Simulation summary

DFT-r2SCAN gives Zr2PdSi2 [P4/mbm] an a-axis lattice constant of 6.460 angstrom and a c-axis length of 4.058 angstrom.

DFT-r2SCAN predicts that YSc2Ti3Pt3 [Amm2] has a crystallographic density Dx of 8.705 g/cm3, an average nearest-neighbor distance of 2.634 angstrom, an a-axis lattice constant of 4.499 angstrom, a b lattice parameter of 11.65 angstrom, a c-axis length of 6.609 angstrom and a mean separation ⟨d⟩ between scandium and its 15 closest neighbors of 3.205 angstrom.

v2-sregTM predicts that FePtCu2 [P4mm] has a net spin moment of 0.77 μB per atom.

DFT-HSE06 gives the (110) surface of CdGaNO [Pca21] (film thickness 8.9 Å) an average nearest-neighbor distance of 1.939 angstrom, a z_max − z_min of the slab's atomic positions of 8.002 angstrom and a minimum interatomic distance of 1.815 angstrom.

DFT-r2SCAN predicts that TiB [Cmcm] has an E_f of -0.90 eV atom⁻¹. When TiB (Pnma) is measured, the formation enthalpy is -0.829 eV/atom (298 K).

DFT-PBEsol predicts that the (11-20) surface of Hf3VAl2C2 [P3m1] (6.3 Å film) has a DOS within ~0.2 eV of EF of 0.656 states/eV per atom.

DFT-r2SCAN predicts that the (11-20) surface of Ca2NiCu [R3m] (film thickness 8.1 Å) has an average nearest-neighbor distance of 2.581 angstrom, a z_max − z_min of the slab's atomic positions of 6.123 angstrom and a minimum interatomic distance of 2.283 angstrom.

AM05 predicts that the (010) surface of NbWAl6 [C2/m] (film thickness 3.9 Å) (remark: doubtful: it includes the strain energy of another functional's geometry) has a surface energy of 2.25 J m⁻².